DFT results

Formula  Space group  System  Method  Remark  ZFS parameter D (spin-spin only) [MHz]  Magnitude of the transverse zero-field splitting from dipolar spin-spin coupling alone [MHz]
4H-silicon carbide  P6_3mc  Si vacancy defect next to a Cl dopant on a C site (VSi–ClC), polytype 4H, defect charge +1, total spin 1, occupying hexagonal silicon and quasicubic carbon lattice sites, point group close to Cs  HSE06  such values missed their lab check; not corrected for spin contamination  1861  323